Compound; System; Functional; Remark; log rate (base 10, s⁻¹ per free site) with the gas at 1 Torr as the initial state, at 400 °C; log rate (base 10, s⁻¹ per free site) with the gas at 1 Torr as the initial state, at 600 °C; log rate (base 10, s⁻¹ per free site) with the gas at 1 Torr as the initial state, at 800 °C; log rate (base 10, s⁻¹ per free site) with the gas at 1 Torr as the initial state, at 1000 °C
chlorine-terminated Si(001)-2×1 surface with SB steps in the rebonded configuration; "reaction H2(g) + Cl* → H* + HCl(g) (exchange with a surface group; the two bonds swap partners) at a surface Si atom that is rebonded to a step, surface supercell of 4.73 nm²"; transition-state theory on rev-vdW-DF2//r2SCAN+rVV10; not checked against measurements; -9.7; -6.5; -4.4; -3.0